First-principles data

We ran MACE-MPA-0 (machine-learned potential) on AgCu2SbTe4 in I-42m ((110) plane strained biaxially by +1.5%, remaining dimensions unchanged) and found that its lowest zone-center optical phonon frequency (negative if imaginary) is 41.45 cm^-1. We ran PBEsol on Hg7Se6Te in R3m (same cell size and shape as Cd7Se6Te) and found that its lowest zone-center optical phonon frequency (negative if imaginary) is 12.42 cm^-1. We ran r2SCAN on Ga2In2N3As in Cm and found that its lowest zone-center optical phonon frequency (negative if imaginary) is 35.38 cm^-1. When WNi in Pmma is calculated with vdW-DF2, the lowest zone-center optical phonon frequency (negative if imaginary) is 49.85 cm^-1.